Calculated properties

* AlN (hexagonal, P63mc) with 6.25% Te occupancy on the N site (3.0×10²¹ cm⁻³), periodic array of neutral dopants, at the undoped r2SCAN lattice, no spin-orbit coupling: HSE06 on r2SCAN geometries (remark: not checked against measurements; the structure may be peculiar to so small a cell) calculated mean energy of the third-lowest majority-spin impurity band in the gap (above the valence band edge) 2.34 eV, calculated bottom of the third-lowest majority-spin impurity band in the gap (above the valence band edge) 1.81 eV, calculated top of the third-lowest majority-spin impurity band in the gap (above the valence band edge) 2.59 eV, filling of the third-lowest majority-spin impurity band in the gap 100 %, share on Te of the third-lowest majority-spin impurity band in the gap 2.0 %, share on Te's neighbors of the third-lowest majority-spin impurity band in the gap 37 %